DFT results

Compound  Space group  System  Theory  Result
Ag2CuSn  Pmn21  -1.5% biaxial strain in the (001) plane  GGA-PBEsol  volume 16.6 Å³ per atom
dipotassium hexafluorostannate (K2SnF6)  P-3  -  r²SCAN  conduction-band effective mass 0.72 mₑ